First-principles data

crystal & system & theory & remark & result \\
\hline
gaseous BH2(OiPr) & name: isopropoxyborane & CCSD(T)//ωB97X-D3(BJ) & not checked against measurements & vertical ionization energy 11.24 eV; adiabatic ionization energy 10.18 eV \\
a-InZnO (In:Zn = 1:1) & O atom (bonded to 3 In and 1 Zn at 2.06 to 2.17 Å), defect-free, melt-quenched sample 1 & LAK on r2SCAN geometries & such values missed their lab check; a learned potential made the glass & quadrupole coupling C_Q of ¹⁷O -2.62 MHz \\
a-GaZnO (Ga:Zn = 2:1) & O atom (bonded to 2 Ga and 1 Zn; 2.73 Å from the defect) at interstitial H (charge -1; as a hydroxyl; nearest metals Ga at 2.4 Å, Zn at 2.4 Å, Ga at 2.7 Å, Ga at 2.9 Å and Ga at 2.9 Å) & r²SCAN & such values missed their lab check; a learned potential made the glass; metals trap two of the electrons, and in HSE06 such forms are almost never as stable as charge +1; includes a lasting rearrangement of the glass & quadrupole coupling C_Q of ¹⁷O 5.10 MHz; field-gradient asymmetry η 0.09 \\
polar orthorhombic HfO$_{2}$ (space group Pca2_1) with compensating V_O on 1.56% of O sites and Al on 6.25% of cation sites, the dopants filling adjacent cation planes normal to the b axis in turn & stress-free Hf$_{30}$Al$_{2}$O$_{63}$ supercell, uniform polarization switching with interchange of the polar and nonpolar layers & r²SCAN & the same calculation in r2SCAN+rVV10 missed its lab check; another path to the same state is lower; real films switch at far lower fields & intrinsic coercive field from the path's steepest slope (forward) 15.3 MV/cm; intrinsic coercive field from the path's steepest slope (backward) 8.8 MV/cm \\